First-principles data

Task: estimate the SCAN+rVV10 result for neutral v(B) in cubic Sc2Rh6B [Fm-3m] (simulation box of 36 atoms).
Answer: density of electronic states g(E) within roughly 0.4 eV on either side of the Fermi level 0.729 states/eV per atom

Q: What does r2SCAN give for neutral Mo(Ta) (next to 3 Co, 4 Mo and 1 Ru) in rhombohedral Ta4Mo2RuCo [R-3m] (simulation box of 32 atoms)?
A: The density of electronic states g(E) within roughly 0.4 eV on either side of the Fermi level is 0.380 states/eV per atom, the spin polarization P close to the Fermi level is 26.13 %, the net spin magnetization integrated over the cell is 5.864 μB and the largest single-site spin moment (m_max) is 1.587 μB.

Task: estimate the PBEsol result for Ni(Ru) (8-fold site) in tetragonal Y3NbRu4 [P4/mmm] (site fraction 1/16).
Answer: density of electronic states g(E) within roughly 0.4 eV on either side of the Fermi level 0.523 states/eV per atom

Q: What does PBEsol give for neutral W(Al) (next to 6 Al and 6 Ti) in rhombohedral Ti4WAl2C3 [R3m] (simulation box of 40 atoms)?
A: The density of electronic states g(E) within roughly 0.4 eV on either side of the Fermi level is 0.438 states/eV per atom.

Task: estimate the HSE06 result for Hf(Nb) in a sheet of triniobium octabromide (site fraction 1/9) (remark: doubtful: the average over energy may be far from the value at the Fermi level itself, and can even change the other way).
Answer: density of electronic states g(E) within roughly 0.4 eV on either side of the Fermi level 0.175 states/eV per atom

Task: estimate the PBEsol result for a neutral vanadium-on-Au antisite defect in tetragonal V2MoAu [P4/mmm] (simulation box of 32 atoms).
Answer: density of electronic states g(E) within roughly 0.4 eV on either side of the Fermi level 1.053 states/eV per atom

Q: What does PBEsol give for Ge(Al) (next to 8 Al and 4 Cu) in tetragonal CuAl4 [I4/mmm] (5% Ge-doped)?
A: The density of electronic states g(E) within roughly 0.4 eV on either side of the Fermi level is 0.330 states/eV per atom.

Task: estimate the r2SCAN result for neutral N(i) in orthorhombic MoCuAl2 [Cmmm] (simulation box of 32 atoms).
Answer: density of electronic states g(E) within roughly 0.4 eV on either side of the Fermi level 0.348 states/eV per atom